First-principles data

formula, symmetry, functional, remark, configurational energy relative to the ordered P6/mmm structure containing 50% unlike pairs [meV atom⁻¹]
ZnAl2B6, P63/mmc, HSE06, doubtful: it includes the strain energy of another functional's geometry, 5.864